Computed values

ZnFeF4 (space group Cmmm); r2SCAN+U; bulk modulus B0: 116 GPa
BaNiSi2 (space group Pmmn); r2SCAN; bulk modulus B0: 71 GPa
BaGeAs (space group P-6m2); r2SCAN+rVV10; bulk modulus B0: 46 GPa
La4O4S3 (space group Amm2); r2SCAN; bulk modulus B0: 85 GPa
SnO (space group Pca21); r2SCAN+rVV10; bulk modulus B0: 20 GPa [experiment: SnO (P4/nmm): bulk modulus 35 GPa]
C2H6MgO6 (space group Pbca); r2SCAN+rVV10; bulk modulus B0: 44 GPa
KCuC2 (space group P4_2/mmc); r2SCAN; bulk modulus B0: 33 GPa
Fe2F5·2H2O (space group C2/c); r2SCAN+U; bulk modulus B0: 59 GPa